[optB86b-vdW on r²SCAN geometries] AlSc [Pm3̄m, #221], vacancy-mediated migration of rhenium, starting from Re on Sc's site and a vacancy of Sc, whose lowest pair has Re moved to Al's site (remark: not checked against measurements; activation energies built on it missed their lab check): migration barrier (in all three dimensions) = 2.09 eV, top of the highest hop in which the guest moves (above the lowest guest-vacancy pair) = 2.14 eV
[rev-vdW-DF2] a bilayer of HfSSe (S-Hf-Se from the bottom) on ZrS2 sliding from AbC AcB to AbC BaC stacking, sites lettered from the bottom, anions in capitals, strained to a common lattice (remark: not checked against measurements; sensitive to the choice of valence shells): interlayer binding energy (in AbC AcB stacking) = 17.82 meV/Å², sliding barrier (out of AbC AcB stacking) = 12.50 meV per unit cell, sliding barrier per area (out of AbC AcB stacking) = 1.073 meV/Å², sliding barrier (out of AbC BaC stacking) = 11.19 meV per unit cell, peak interlayer shear stress (out of AbC AcB stacking) = 251 MPa
[r²SCAN] monoclinic hafnia, nitrogen atom occupying an oxygen lattice site neighboring a tantalum atom occupying a hafnium lattice site (N_O–Ta_Hf), on the O site with 4 Hf neighbours at a mean 2.20 Å, net spin 1 μB at charge +1 and 0 μB at charge 0, in a metastable form at charge +1 (remark: one charge is never the lowest (negative U); such values missed their lab check): effective phonon energy (charge +1, along the +1/0 configuration coordinate) = 26 meV, relaxation energy (charge 0, from the geometry of charge +1) = 1.17 eV, Huang Rhys factor (charge 0, from the geometry of charge +1) = 33, effective phonon energy (charge 0, along the +1/0 configuration coordinate) = 30 meV, emission width at 0 K (electron capture at charge +1) = 0.52 eV
[DD-RSH-CAM] zinc-blende CdTe [F-43m], W on Cd's site: emission width at 300 K (electron capture at charge +2) = 0.31 eV
[LDA on r²SCAN+rVV10 geometries] a free-standing (0001) film of 7 cation layers cut from α (corundum, R-3c) Al2O3, indexed on a 4.8 × 4.8 × 13.0 Å cell, 2×2 cell, bare, doped with 1 Ga for Al per 78 Å² cell, dopants in the second cation layer (remark: not checked against measurements): solution energy (taking up β-Ga2O3 and giving off corundum) = 0.129 eV per Ga, change on doping in the vacuum-level step (face near the dopants minus far face) = -0.01 eV
[DD-PBE0 on r²SCAN geometries] an extra Na atom in amorphous GeS2, charge +1, Fermi level at mid-gap, mean over cells' lowest sites (remark: not checked against measurements; a learned potential made the glass; the guest binds to a flaw of the glass in some cells; the glass settled further in some cells): solution energy (against a free Na atom) = -2.83 eV
[HSE06] O vacancy near the interface of nitrided SiO2 on 4H-SiC(11-20), 0.6 Å into the amorphous SiO2 from interface 1, at a site bonded to 2 Si (remark: one site in one model; a metastable level; this method missed its lab check; includes rebonding): vertical level above valence band of 4H-SiC (charge +1 to 0) = 1.46 eV, relaxation energy after the vertical transition (charge +1 to 0) = 1.31 eV, mass-weighted displacement ΔQ between the charge states (+1/0) = 3.0 amu^½ Å
[ωB97M-V/C-PCM//B3LYP-D4] the aqueous cleavage of the Si-P bond of Si(OH)3-PH2 (a cluster model of phosphorus-doped silicon) by F⁻, 3 further explicit waters, etchant at 1 mol/L, associative path (remark: this method missed its lab check; the change with temperature is unreliable): log10 of the Eyring rate per bond in s⁻¹ (80 °C, 1 mol/L of etchant) = 6.0
[r²SCAN+rVV10] HfAl₂O₅ with an amorphous structure, one H2 molecule, at one cell's lowest site, centred 2.27 Å from the nearest atom of the undisturbed glass, closest contact H to O 2.03 Å, at rest (remark: a learned potential made the glass; for the intact gas, which may also react with the glass): Bader charge of the molecule = -0.02 e, bond length in the molecule = 0.753 Å, largest displacement of an atom of the glass = 0.20 Å, strain energy of the glass = 0.11 eV
[binary-encounter-Bethe (BEB) theory on G0W0 levels//ωB97X-D3(BJ)] gaseous HO2, name: hydroperoxyl radical (remark: not checked against measurements): electron energy at the peak of the ionization cross section = 100 eV
[PW6B95-D3(BJ)//ωB97X-D3(BJ)] gas-phase proton-transfer reaction SiI(CH₃)₃ + HI → SiI₂(CH₃)₂ + CH₄ (remark: the same calculation in ωB97M-V missed its lab check on activation energies): activation enthalpy at 298 K (from separated reactants, singlet path) = 141.3 kJ/mol
[PBE0-D3(BJ)//ωB97X-D3(BJ)] gas-phase insertion Ti(N(CH3)2)2Cl2 + SiF2 → Ti(N(CH3)2)2(SiClF2)Cl (remark: the same calculation in ωB97M-V missed its lab check on activation energies; a lower saddle may exist): activation enthalpy at 298 K (from separated reactants, singlet path) = -34.3 kJ/mol
[r²SCAN] amorphous In-Ga-Zn oxide (In:Ga:Zn = 2:3:1), O atom (bonded to 1 In and 2 Ga; 3.75 Å from the defect) at an O vacancy holding two H (charge +2; as one H on metal and a hydroxyl; the missing O was bonded to 2 In and 1 Ga; nearest metals Ga at 1.8 Å, In at 2.1 Å, In at 2.5 Å, Ga at 2.9 Å and Zn at 3.1 Å) (remark: such values missed their lab check; a learned potential made the glass): quadrupole coupling C_Q of ¹⁷O = 4.50 MHz, field-gradient asymmetry η = 0.57
[r²SCAN] substitutional Zr on the Ni site in amorphous Ni₅₅W₄₅, mean over sites (remark: a learned potential made the glass): Bader charge of Zr = 1.41 e, Bader volume of Zr = 12.2 Å³, magnetic moment of Zr = 0 μB, distance from Zr to its nearest atom = 2.43 Å
[r²SCAN ΔSCF] low-density non-crystalline InGaZnO₄ (mass density 5.53 g/cm³), In atom (neighbours O at 2.07, 2.09, 2.14 and 2.27 Å; H at 1.98 Å; nearest metal Zn at 3.17 Å; 1.98 Å from the defect) at an O vacancy with one H 2.6 Å away (charge -1; as H on metal; the missing O was bonded to 2 In and 1 Zn; the metals nearest to the vacant site are In at 1.5 Å, In at 1.9 Å, Zn at 3.3 Å, Zn at 3.4 Å and Zn at 3.5 Å) (remark: not checked against measurements; a learned potential made the glass; the structure isn't a minimum in HSE06; metals trap two of the electrons, and in HSE06 such forms are almost never as stable as charge +1; without the cell's charged background, about 0.2 eV higher per unit of positive charge): core-level In 3d binding-energy shift (relative to its element's mean in the defect-free film) = 0.05 eV
[r²SCAN+rVV10] low-cristobalite SiO₂(101) (single-silanol coverage: 4.9 nm⁻²), band of the Si-O stretch of OH bonded to Ru and Si (one mode per cell) at the reacting site after the step O-Ru(C5H5)* + HCOOH → O-Ru(O2CH)* + CpH (earlier: RuCp2 binds at O-H and loses Cp as CpH), 1.6 nm² cell (remark: the product may have lower forms): mean length of the stretching bonds = 1.681 Å, Cartesian force constant between the bond's two atoms (along the bond) = 18.4 eV/Å²
[r²SCAN ΔSCF on r²SCAN+rVV10 geometries] OH- and H-passivated Si(100)-2×1 (one of each per dimer, OH lining one side of the row and H the other), C atom (in a molecule with no bond to the surface; bonded to 2 N) of intact adsorbed 1,3-dimethylimidazol-2-ylidene, coverage 0.85 per nm² (remark: the surface is metastable, as it has a lower form; at best metastable, as a reacted form is lower; less sure, as electrons probably drifted into a level that the hole pulls down): core-level C 1s binding energy (from the vacuum level of the adsorbate-free surface, calibrated to one measured line) = 290.43 eV
[HSE06 on r²SCAN geometries] amorphous indium-gallium oxide (1:5 In:Ga), Ga atom (bonded to 5 O; to 4 O without the defect; 2.46 Å from the defect) at interstitial H (charge -1; as H on metal; nearest metals In at 1.8 Å, Ga at 2.5 Å, Ga at 2.7 Å, Ga at 2.9 Å and Ga at 3.0 Å) (remark: such values missed their lab check; a learned potential made the glass; usually not the lowest form at this charge): quadrupole coupling C_Q of ⁷¹Ga = -21.7 MHz
[PBEsol + harmonic transition-state theory on rescaled r²SCAN geometries and vibrations] zirconium mononitride (ZrN) [Fm3̄m, #225], bromine diffusing interstitially, at rest Br takes a site of N and pushes that atom out, under 1 bar each of HBr and H2, as if the solution stayed dilute and no compound formed (remark: not checked against measurements; the small cell strains the interstitial, raising its energy; the small cell strains the saddle, raising its energy): log10 of the permeability in atoms/(m s) (100 °C) = -148.6, log10 of the permeability in atoms/(m s) (400 °C) = -74.9, log10 of the permeability in atoms/(m s) (800 °C) = -40.7
[r²SCAN+rVV10] bare Ge(100) in the p(2×2) buckled-dimer reconstruction, surface Ge atom (bonded to 3 Ge, and to Cl of the adsorbate; 0.7 Å below the adsorbate-free surface's top heavy atom) beside intact adsorbed Si2Cl6, coverage 0.78 per nm² (remark: at best metastable, as a reacted form is lower): shortest bond length Ge-Ge = 2.46 Å, longest bond length Ge-Ge = 2.51 Å, bond length Ge-Cl (to the adsorbate) = 2.50 Å
[r²SCAN with semicore states] amorphous indium-gallium oxide (2:1 In:Ga), O atom (bonded to 3 In and 1 Ga at 1.85 to 2.40 Å), defect-free, quenched sample 6 (remark: such values missed their lab check; a learned potential made the glass): quadrupole coupling C_Q of ¹⁷O = 2.20 MHz
[GGA-PBEsol] sphalerite-structure ZnO:(Na,B) with 4.17 at.% Na and 4.17 at.% B relative to all cations, stress-free, one quasi-random Zn44Na2B2O48 cell (remark: not checked against measurements): energy relative to the wurtzite phase = 20.0 meV per formula unit
[r²SCAN+rVV10] OH-terminated β-Ga₂O₃(010) with 5.8 terminal OH/nm² plus 5.8 bridging OH/nm², reaction O-H* + Ti(OiPr)4 → O-Ti(OiPr)3* + iPrOH (first ligand exchange), 1.37 nm² cell: zero-point correction to the adsorption energy before reaction = -0.01 eV, zero-point correction to the reaction energy (from the separated reactants to the separated products) = -0.01 eV
[HSE06 ΔSCF on r²SCAN+rVV10 geometries] hydroxylated α-Al2O3(0001), with 15.3 bridging OH per nm², Ru atom (in a molecule with no bond to the surface; bonded to 10 C) of intact adsorbed (benzene)(1,3-cyclohexadiene)ruthenium, coverage 0.73 per nm² (remark: its lab check passed, but had no case like this; its calibration, in a metal, may not carry over; less sure for a transition metal in a compound): core-level Ru 3d5/2 binding energy (from the vacuum level of the adsorbate-free surface, calibrated to one measured line) = 284.33 eV
[r²SCAN] amorphous indium-gallium oxide (1:2 In:Ga), O atom (bonded to 1 In and 2 Ga; 3.83 Å from the defect) at an O vacancy (charge +2; the missing O was bonded to 2 In and 1 Ga; nearest metals Ga at 2.2 Å, In at 2.5 Å, Ga at 2.5 Å, In at 2.9 Å and In at 3.5 Å) (remark: such values missed their lab check; a learned potential made the glass): quadrupole coupling C_Q of ¹⁷O = 3.27 MHz, field-gradient asymmetry η = 0.44
[PBEsol on r²SCAN geometries] iridium dioxide (IrO₂) [P4₂/mnm, #136], vacancy-mediated migration of iron, on Ir's site, paired with a vacancy of Ir (remark: the same calculation in r2SCAN missed its lab check; a saddle isn't fully relaxed; a lower path may be missing): activation energy of diffusion at a fixed vacancy concentration = 3.97 eV
[r²SCAN on HSE06 geometries] 4H-SiC [P63mc], B on Si's site next to S on C's site, 4H polytype, charge 0, spin 1/2, on the hexagonal site of C and the hexagonal site of Si, about Cs symmetry, nucleus: Si with 4 C at 1.88 to 1.89 Å, 5.65 Å from the atom with the most spin (remark: the cell is far too small for this state; sensitive to the k-mesh): net spin on the atom (in its Voronoi cell) = 0.011 electrons
[HSE06] β-silicon nitride, rhodium atom occupying a silicon lattice site (Rh_Si), charge 0, spin 1/2, about Cs symmetry, nucleus: N with 3 Si at 1.72 Å, 4.41 Å from the atom with the most spin: isotropic ¹⁴N hyperfine coupling a = 4.00 MHz, axial ¹⁴N hyperfine coupling b (A∥ = a + 2b) = 0.97 MHz, quadrupole coupling eQVzz/h of ¹⁴N = -2.19 MHz, field-gradient asymmetry η = 0.21, net spin on the atom (in its Voronoi cell) = 0.017 electrons, net s spin on the atom (in its PAW sphere) = 0.001 electrons
[r²SCAN+rVV10] vacuum-separated ZrO₂ (111) slab containing 6 cation planes and constructed from the non-centrosymmetric orthorhombic structure (space group Pca2_1), polar axis c, 1×2 cell, with 2 × (OH⁻ added on the positive face and H⁺ added on the negative face), doped with 2 La for Zr and 1 O vacancy per 92 Å² cell, dopants in the middle layers (remark: not checked against measurements): mean effective coordination number of La = 7.55, mean bond length of La = 2.456 Å, mean Bader charge of La = 2.14 e, shortest distance from La to La = 3.54 Å, shortest distance from La to O vacancy = 3.34 Å, mean change in the bond vectors far from the dopants = 0.04 Å
[GGA-PBEsol] cobalt (Co) [P6₃/mmc, #194], (21̄1̄0) surface plane, unreconstructed, terrace ending in a close pair of planes, vicinal to (10-10), second lowest-energy edge termination in PBEsol, whose least coordinated atom is Co with 5 neighbours (remark: not checked against measurements): surface energy = 3.39 J/m² [measured: Co (Fm-3m): mean surface energy 2.282 J/m² (high temperature, near melting point)]
[r²SCAN] amorphous In-Ga-Zn oxide (In:Ga:Zn = 3:2:1), O atom (of a hydroxyl; neighbours In at 2.14 Å (which has 5 O), In at 2.20 Å (6 O); H at 1.001 Å; 1.0 Å from the defect) at interstitial H (charge -1; as a hydroxyl; nearest metals Ga at 2.3 Å, In at 2.3 Å, In at 2.6 Å, In at 2.9 Å and Ga at 2.9 Å) (remark: such values missed their lab check; a learned potential made the glass; it may ionize in a larger cell; metals trap two of the electrons, and in HSE06 such forms are almost never as stable as charge +1): quadrupole coupling C_Q of ¹⁷O = 5.10 MHz, field-gradient asymmetry η = 0.27
[PBEsol on HSE06 geometries] Si2N2O [Cmc21], Mn on Si's site, charge 0, spin 3/2, about C1 symmetry, nucleus: N with 2 Si at 1.73 Å and 1 Mn at 1.81 Å, 1.81 Å from the atom with the most spin: isotropic ¹⁴N hyperfine coupling a = -3.03 MHz, axial ¹⁴N hyperfine coupling b (A∥ = a + 2b) = -1.15 MHz, quadrupole coupling eQVzz/h of ¹⁴N = -1.50 MHz, net spin on the atom (in its Voronoi cell) = 0.026 electrons